First-principles data

According to r2SCAN+rVV10, a near-interface O dangling bond bonded to two Hf for a-HfO2 on 1L-WS2 (1.4 Å into the amorphous HfO2 from interface 2) (remark: one site in one model; shallow levels aren't counted) has a thermodynamically stable charge state over the entire 1L-WS2 band gap of -1 e.